amorphous In-Ga oxide (In:Ga = 3:1), In atom (bonded to 5 O at 2.07 to 2.18 Å), defect-free, quenched sample 8 / r2SCAN with semicore states (remark: such values missed their lab check, which had only other elements; a learned potential made the glass) / ¹¹⁵In quadrupolar coupling constant C_Q: -209 MHz
amorphous In-Zn-O with In:Zn = 5:1, In atom (bonded to 6 O at 2.09 to 2.38 Å), quenched sample no. 6, free of defects / LAK on r2SCAN geometries (remark: such values missed their lab check, which had only other elements; a learned potential made the glass) / ¹¹⁵In quadrupolar coupling constant C_Q: 289 MHz
amorphous InGaZnO₄ with a low mass density of 5.53 g cm⁻³, In atom (bonded to 6 O; 3.59 Å from the defect) at an O vacancy with one H 3.2 Å away (charge -1; as H on metal; the missing O was bonded to 3 In and 1 Ga; the metals nearest to the vacant site are Zn at 1.4 Å, In at 1.8 Å, In at 2.3 Å, Ga at 3.0 Å and Ga at 3.5 Å) / LAK on r2SCAN geometries (remark: such values missed their lab check, which had only other elements; a learned potential made the glass; metals trap two of the electrons, and in HSE06 such forms are almost never as stable as charge +1; includes a lasting rearrangement of the glass) / ¹¹⁵In quadrupolar coupling constant C_Q: -123 MHz
amorphous indium gallium zinc oxide with an atomic ratio of In:Ga:Zn = 3:2:1, In atom (bonded to 5 O at 2.05 to 2.24 Å), quenched sample no. 4, free of defects / r2SCAN with semicore states (remark: such values missed their lab check, which had only other elements; a learned potential made the glass) / ¹¹⁵In quadrupolar coupling constant C_Q: 290 MHz
amorphous indium gallium zinc oxide with an atomic ratio of In:Ga:Zn = 3:1:1, In atom (bonded to 6 O at 2.08 to 2.65 Å), quenched sample no. 6, free of defects / r2SCAN with semicore states (remark: such values missed their lab check, which had only other elements; a learned potential made the glass) / ¹¹⁵In quadrupolar coupling constant C_Q: -276 MHz
amorphous In-Ga-O with In:Ga = 2:1, In atom (bonded to 6 O; 3.74 Å from the defect) at an O vacancy (charge +2; the missing O was bonded to 1 In and 2 Ga; nearest metals Ga at 2.6 Å, In at 2.7 Å, In at 2.9 Å, Ga at 2.9 Å and Ga at 3.5 Å) / DFT (r2SCAN) (remark: such values missed their lab check, which had only other elements; a learned potential made the glass; includes a lasting rearrangement of the glass) / ¹¹⁵In quadrupolar coupling constant C_Q: 158 MHz / electric-field-gradient (EFG) asymmetry η: 0.81
amorphous In-Zn-O with In:Zn = 1:2, In atom (bonded to 6 O; 2.65 Å from the defect) at interstitial H (charge +1; as a hydroxyl; nearest metals Zn at 2.3 Å, Zn at 2.5 Å, In at 2.7 Å, In at 2.7 Å and In at 2.7 Å) / DFT (r2SCAN) (remark: such values missed their lab check, which had only other elements; a learned potential made the glass) / ¹¹⁵In quadrupolar coupling constant C_Q: -206 MHz / electric-field-gradient (EFG) asymmetry η: 0.49
amorphous indium gallium zinc oxide with an atomic ratio of In:Ga:Zn = 10:1:1, In atom (bonded to 6 O; 3.91 Å from the defect) at an O vacancy with one H 3.1 Å away (charge -1; as H on metal; the missing O was bonded to 4 In; the metals nearest to the vacant site are In at 1.7 Å, In at 1.9 Å, In at 2.2 Å, In at 3.1 Å and In at 3.7 Å) / DFT (r2SCAN) (remark: such values missed their lab check, which had only other elements; a learned potential made the glass; it may ionize in a larger cell; metals trap two of the electrons, and in HSE06 such forms are almost never as stable as charge +1) / ¹¹⁵In quadrupolar coupling constant C_Q: 173 MHz / electric-field-gradient (EFG) asymmetry η: 0.70
amorphous indium gallium zinc oxide with an atomic ratio of In:Ga:Zn = 5:1:6, In atom (bonded to 6 O; 3.94 Å from the defect) at an O vacancy holding one H (charge -1; as H on metal; the missing O was bonded to 4 Zn; nearest metals Zn at 1.8 Å, Zn at 1.9 Å, Zn at 2.1 Å, Zn at 2.1 Å and Ga at 3.5 Å) / DFT (r2SCAN) (remark: such values missed their lab check, which had only other elements; a learned potential made the glass; it may ionize in a larger cell; metals trap two of the electrons, and in HSE06 such forms are almost never as stable as charge +1) / ¹¹⁵In quadrupolar coupling constant C_Q: 145 MHz / electric-field-gradient (EFG) asymmetry η: 0.54
amorphous indium gallium zinc oxide with an atomic ratio of In:Ga:Zn = 2:1:2, In atom (bonded to 6 O; to 5 O without the defect; 3.85 Å from the defect) at an O vacancy with one H 2.9 Å away (charge -1; as H on metal; the missing O was bonded to 2 Ga and 1 Zn; the metals nearest to the vacant site are In at 2.1 Å, In at 2.1 Å, Zn at 2.2 Å, Zn at 3.3 Å and Ga at 3.4 Å) / HSE06 on r2SCAN geometries (remark: such values missed their lab check, which had only other elements; a learned potential made the glass; it may ionize in a larger cell; metals trap two of the electrons, and in HSE06 such forms are almost never as stable as charge +1; includes a lasting rearrangement of the glass) / ¹¹⁵In quadrupolar coupling constant C_Q: -118 MHz
amorphous In-Ga-Zn oxide (In:Ga:Zn = 2:1:3), In atom (bonded to 5 O at 2.10 to 2.28 Å), defect-free, quenched sample 7 / LAK on r2SCAN geometries (remark: such values missed their lab check, which had only other elements; a learned potential made the glass) / ¹¹⁵In quadrupolar coupling constant C_Q: 176 MHz
amorphous indium gallium zinc oxide with an atomic ratio of In:Ga:Zn = 5:1:3, In atom (with a share of the trapped electrons; neighbours O at 2.14, 2.21, 2.25, 2.35 and 2.48 Å; nearest metal In at 2.84 Å; 2.5 Å from the defect) at interstitial H (charge -1; as a hydroxyl; nearest metals In at 2.5 Å, In at 2.5 Å, Zn at 2.5 Å, In at 2.6 Å and In at 2.7 Å) / DFT (r2SCAN) (remark: such values missed their lab check, which had only other elements; a learned potential made the glass; it may ionize in a larger cell; metals trap two of the electrons, and in HSE06 such forms are almost never as stable as charge +1; includes a lasting rearrangement of the glass) / ¹¹⁵In quadrupolar coupling constant C_Q: -137 MHz / electric-field-gradient (EFG) asymmetry η: 0.77
amorphous In-Ga oxide (In:Ga = 1:5), In atom (bonded to 6 O; to 5 O without the defect; 3.61 Å from the defect) at an O vacancy holding one H (charge -1; as H on metal; the missing O was bonded to 3 Ga; nearest metals Ga at 1.6 Å, Ga at 1.8 Å, Ga at 2.5 Å, Ga at 3.4 Å and Ga at 3.6 Å) / DFT (r2SCAN) (remark: such values missed their lab check, which had only other elements; a learned potential made the glass; metals trap two of the electrons, and in HSE06 such forms are almost never as stable as charge +1) / ¹¹⁵In quadrupolar coupling constant C_Q: 191 MHz / electric-field-gradient (EFG) asymmetry η: 0.48
amorphous indium gallium zinc oxide with an atomic ratio of In:Ga:Zn = 2:3:1, In atom (bonded to 6 O at 2.01 to 2.59 Å), quenched sample no. 8, free of defects / r2SCAN with semicore states (remark: such values missed their lab check, which had only other elements; a learned potential made the glass) / ¹¹⁵In quadrupolar coupling constant C_Q: -271 MHz
amorphous In-Zn-O with In:Zn = 2:1, In atom (bonded to 6 O; to 5 O without the defect; 2.61 Å from the defect) at interstitial H (charge +1; as a hydroxyl; nearest metals In at 2.6 Å, In at 2.7 Å, In at 3.0 Å, In at 3.1 Å and In at 3.1 Å) / HSE06 on r2SCAN geometries (remark: such values missed their lab check, which had only other elements; a learned potential made the glass; includes a lasting rearrangement of the glass) / ¹¹⁵In quadrupolar coupling constant C_Q: 273 MHz
amorphous indium gallium zinc oxide with an atomic ratio of In:Ga:Zn = 1:4:1, In atom (with a share of the trapped electrons; neighbours O at 2.20, 2.22, 2.26, 2.30 and 2.43 Å; nearest metal Ga at 2.76 Å; 2.92 Å from the defect) at interstitial H (charge -1; as a hydroxyl; nearest metals Ga at 2.4 Å, Zn at 2.4 Å, Ga at 2.5 Å, Ga at 2.5 Å and In at 2.8 Å) / LAK on r2SCAN geometries (remark: such values missed their lab check, which had only other elements; a learned potential made the glass; metals trap two of the electrons, and in HSE06 such forms are almost never as stable as charge +1) / ¹¹⁵In quadrupolar coupling constant C_Q: -251 MHz / electric-field-gradient (EFG) asymmetry η: 0.48
amorphous indium gallium zinc oxide with an atomic ratio of In:Ga:Zn = 4:1:1, In atom (bonded to 6 O; 3.99 Å from the defect) at an O vacancy holding one H (charge -1; as H on metal; the missing O was bonded to 1 In and 2 Ga; nearest metals Ga at 1.6 Å, In at 1.7 Å, Ga at 2.1 Å, In at 3.5 Å and In at 3.6 Å) / HSE06 on r2SCAN geometries (remark: such values missed their lab check, which had only other elements; a learned potential made the glass; it may ionize in a larger cell; metals trap two of the electrons, and in HSE06 such forms are almost never as stable as charge +1; the sign means little, as η is near 1) / ¹¹⁵In quadrupolar coupling constant C_Q: -218 MHz
amorphous In-Zn-O with In:Zn = 1:5, In atom (bonded to 5 O; 3.65 Å from the defect) at an O vacancy holding two H (charge +2; as one H on metal and a hydroxyl; the missing O was bonded to 2 In and 2 Zn; nearest metals Zn at 1.8 Å, In at 2.4 Å, In at 2.4 Å, Zn at 2.8 Å and Zn at 3.6 Å) / LAK on r2SCAN geometries (remark: such values missed their lab check, which had only other elements; a learned potential made the glass) / ¹¹⁵In quadrupolar coupling constant C_Q: 319 MHz
amorphous In2O3, In atom (bonded to 5 O; 2.60 Å from the defect) at two interstitial H from a split H2 (charge 0; as one H on metal and a hydroxyl; the metals nearest to either H are In at 1.9 Å, In at 2.1 Å, In at 2.6 Å, In at 2.6 Å and In at 3.1 Å) / HSE06 on r2SCAN geometries (remark: such values missed their lab check, which had only other elements; a learned potential made the glass; includes a lasting rearrangement of the glass) / ¹¹⁵In quadrupolar coupling constant C_Q: -345 MHz
amorphous In-Ga-O with In:Ga = 1:2, In atom (bonded to 5 O; 2.61 Å from the defect) at interstitial H (charge -1; as a hydroxyl; nearest metals Ga at 2.5 Å, Ga at 2.6 Å, In at 2.6 Å, Ga at 2.8 Å and In at 2.8 Å) / LAK on r2SCAN geometries (remark: such values missed their lab check, which had only other elements; a learned potential made the glass; metals trap two of the electrons, and in HSE06 such forms are almost never as stable as charge +1; includes a lasting rearrangement of the glass) / ¹¹⁵In quadrupolar coupling constant C_Q: 181 MHz
amorphous In-Ga-Zn oxide (In:Ga:Zn = 2:1:1), In atom (neighbours O at 2.15, 2.15, 2.18, 2.25 and 2.39 Å; H at 1.84 Å; nearest metal Zn at 3.22 Å; 1.84 Å from the defect) at interstitial H (charge -1; as H on metal; nearest metals In at 1.8 Å, Ga at 1.9 Å, Ga at 2.7 Å, Ga at 3.2 Å and In at 3.2 Å) / DFT (r2SCAN) (remark: such values missed their lab check, which had only other elements; a learned potential made the glass; the structure isn't a minimum in HSE06; usually not the lowest form at this charge; includes a lasting rearrangement of the glass) / ¹¹⁵In quadrupolar coupling constant C_Q: -122 MHz / electric-field-gradient (EFG) asymmetry η: 0.50
amorphous In-Ga oxide (In:Ga = 1:1), In atom (bonded to 5 O and 1 H; to 5 O without the defect; 2.04 Å from the defect) at interstitial H (charge -1; as H on metal; nearest metals Ga at 1.6 Å, In at 2.0 Å, Ga at 2.7 Å, In at 2.7 Å and Ga at 3.3 Å) / LAK on r2SCAN geometries (remark: such values missed their lab check, which had only other elements; a learned potential made the glass; usually not the lowest form at this charge) / ¹¹⁵In quadrupolar coupling constant C_Q: 180 MHz
amorphous In-Zn-O with In:Zn = 1:3, In atom (with a share of the trapped electrons; neighbours O at 2.19, 2.27, 2.28 and 2.29 Å; nearest metal Zn at 2.55 Å; 2.57 Å from the defect) at interstitial H (charge -1; as a hydroxyl; nearest metals In at 2.6 Å, Zn at 2.7 Å, In at 2.7 Å, Zn at 2.9 Å and Zn at 2.9 Å) / LAK on r2SCAN geometries (remark: such values missed their lab check, which had only other elements; a learned potential made the glass; it may ionize in a larger cell; metals trap two of the electrons, and in HSE06 such forms are almost never as stable as charge +1; includes a lasting rearrangement of the glass) / ¹¹⁵In quadrupolar coupling constant C_Q: -311 MHz / electric-field-gradient (EFG) asymmetry η: 0.44
amorphous indium gallium zinc oxide with an atomic ratio of In:Ga:Zn = 1:2:1, In atom (bonded to 6 O; 3.34 Å from the defect) at interstitial H (charge -1; as H on metal; nearest metals Zn at 1.6 Å, Zn at 1.8 Å, Zn at 2.9 Å, In at 3.3 Å and Ga at 3.5 Å) / LAK on r2SCAN geometries (remark: such values missed their lab check, which had only other elements; a learned potential made the glass; usually not the lowest form at this charge; includes a lasting rearrangement of the glass) / ¹¹⁵In quadrupolar coupling constant C_Q: -276 MHz